Calculations on ZrTi3 (0001) (space group P63/mmc, no. 194) (thickness t = 7.0 Å) with GGA-PBE yield a density of states within about 0.2 eV of the Fermi level of 1.908 states/eV per atom. Calculations on AgO4I (001) (space group I41/a, no. 88) (thickness t = 8.8 Å) with LDA (remark: doubtful) yield a density of states within about 0.2 eV of the Fermi level of 0.252 states/eV per atom. Calculations on a sheet of Mo4ReS10 (space group Cm) (2 layers) with r²SCAN yield a density of states within about 0.2 eV of the Fermi level of 0.362 states/eV per atom. With WC, we obtain for TiAl4 (001) (space group Immm, no. 71) (thickness t = 21.1 Å) a density of states within about 0.2 eV of the Fermi level of 0.764 states/eV per atom.